Computed values

formula; space group; case; method; remark; formation energy per atom [eV per atom]; experiment
Ba2SrTi3O9; #65; -; RPBE; doubtful: it includes the strain energy of another functional's geometry; -2.9; -
Pt4SiGe3; #146; -; r²SCAN; doubtful: it includes the strain energy of another functional's geometry; -0.4; -
In4Sb3N; P-43m; -; LAK; -; -0.1; -
InSe; Pnnm; started as Pnnm; WC; doubtful: it includes the strain energy of another functional's geometry; -0.5; InSe (phase not stated): formation enthalpy -120 kJ/mol
NaW3O9; P6/mmm; -; LDA; doubtful: it includes the strain energy of another functional's geometry; -2.5; -
CoNiAl2; P4/mmm; -; GGA-PBEsol; doubtful: it includes the strain energy of another functional's geometry; -0.6; -
Ta2Al3C4; #194; -; LAK; doubtful: it includes the strain energy of another functional's geometry; -0.3; -
SiSn; #186; -; LDA; -; 0.2; -
GdYPt2Pb2; #160; -; LAK; doubtful: it includes the strain energy of another functional's geometry; -0.8; -
Mn2P2S3Se3; #146; -; GGA-PBE; doubtful: it includes the strain energy of another functional's geometry; -0.3; -
Be2TiGeO6; #146; -; MACE-MPA-0 (machine-learned potential); -; -2.4; -
MoV3O8; #12; -; GGA-PBEsol; -; -2.3; -
Mg2SnPBr3; #123; -; SevenNet-l3i5 (machine-learned potential); -; -0.9; -
Ga3AlPAs3; Cm; -; LDA; doubtful: it includes the strain energy of another functional's geometry; -0.4; -
YPtAl; #189; -; LAK; doubtful: it includes the strain energy of another functional's geometry; -1.2; -
NaSrSn2O6; #65; -; GGA-PBE; doubtful: it includes the strain energy of another functional's geometry; -1.6; -
FeCoPt2B4; #6; -; SevenNet-l3i5 (machine-learned potential); doubtful: it relaxed to a cell whose proportions differ from the given one's by over 8%; -0.2; -
AgP3; #221; -; GGA-PBE; -; 0.8; AgP3 (phase not stated): formation enthalpy -16.5 kcal/mol, or -0.179 eV/atom (298 K)
In3AlAsSb3; #160; -; PBE+D4; -; 0.0; -
SnGeSe2; Pmc21; -; rev-vdW-DF2; -; -0.4; -
LiAgNb2O6; #146; -; GGA-PBE; -; -2.2; -
IrCo4Al7; Pmmm; -; r²SCAN; doubtful: it includes the strain energy of another functional's geometry; -0.3; -
Ag3Ga3Sn2; Pmm2; -; GGA-PBE; -; 0.0; -
Sn2TiSiO8; #35; -; SevenNet-0 (machine-learned potential); -; -2.2; -